Calculated properties

Q: What does r2SCAN meta-GGA give for RbPuO₃(SeO₃) (space group P1)?
A: The net magnetization is 0.11 Bohr magnetons per atom.

Q: What does r2SCAN meta-GGA give for IrCuAg (space group P4/nmm)?
A: The calculated electronic band gap is 0.00 eV.

Q: What does r2SCAN meta-GGA give for MnCu₃Au₄ (space group Pmma)?
A: The magnetization is 0.42 T and the spin polarisation P(EF) is -1 %.

Q: What does r2SCAN+rVV10 give for CaTiSb2 (space group R-3m)?
A: The bulk modulus B is 61 GPa.

Task: estimate the r2SCAN meta-GGA result for La₃Mg₂Ag (space group Cmmm).
Answer: product of resistivity and electron mean free path along the least favourable axis 27.8 ×10⁻¹⁶ Ω m²

Q: What does r2SCAN meta-GGA give for MnPd9Te2 (space group P4/mmm)?
A: The average Bader charge of Mn is 0.95 e, the average Bader charge of Pd is -0.19 e and the average Bader charge of Te is 0.36 e.

Q: What does HSE06 hybrid DFT give for Sr₃Ag₂Zn₂P₄ (space group P3̄m1)?
A: The calculated electronic band gap is 0.08 eV.

Q: What does r2SCAN meta-GGA give for PdAg₄Au₅ (space group P4/mmm)?
A: The real part of the relative permittivity at 633 nm is -13 and the imaginary part of the relative permittivity at 633 nm is 7.8.

Task: estimate the r2SCAN meta-GGA result for 151Eu Mössbauer spectroscopy of Li₂EuYF₈ (space group I4̄).
Answer: Eu isomer shift relative to EuF₃ 2.0 mm/s

Q: What does HSE06 hybrid DFT give for Sb4As2Se3 (space group C2/m)?
A: The calculated smallest direct band-gap energy Eg,dir is 0.10 eV and the calculated band gap with SOC is 0.00 eV.

Q: What does r2SCAN+rVV10 give for Ba₂Cu₂SbP (space group P6̄m2)?
A: The Fermi-level density of states is 0.16 per eV per atom.

Task: estimate the r2SCAN meta-GGA result for Ca2Pd5Zn4 (space group Fmmm).
Answer: formation enthalpy -0.59 eV atom⁻¹

Q: What does r2SCAN shifted to the HSE06 gap give for Rb6PoO6 (space group R-3)?
A: The n∞ is 1.80, the high-frequency dielectric constant ε∞ is 3.23, the refractive index n (λ = 589 nm) is 1.87, the Δn (long-wavelength limit) is 0.007, the optical anisotropy Δn (589 nm) is 0.008 and the direct absorption onset at α = 1 μm⁻¹ is 3.02 eV.

Q: What does r2SCAN+rVV10 give for Na₃RuBr₇ (space group Cm)?
A: The formation enthalpy is -1.06 eV atom⁻¹.

Task: estimate the r2SCAN+rVV10 result for BaAl₂Te₂Se₂ (space group Cccm).
Answer: K/G 1.86, compressional wave velocity 3.29 km s⁻¹, transverse sound velocity 1.84 km s⁻¹, average sound speed v_avg 2.05 km s⁻¹, Debye temperature 192 K and minimum lattice thermal conductivity 0.38 W/(m K)

Q: What does r2SCAN meta-GGA give for SrAu6Ge4 (space group I-42m)?
A: The magnitude of e²qQ/h at the Ge site is 25.4 MHz and the position of the highest-frequency peak in the germanium NQR spectrum is 3.92 MHz.